Computed values

[HSEsol+SOC] PtPS in P213: theoretical VBM–CBM gap = 0.0 eV
[r2SCAN+D4] (112̄0) ordered BaS₀.₂₅Se₀.₇₅ surface in R3̄m, #166, 4.6 Å thin film: CBM depth below vacuum = 1.3 eV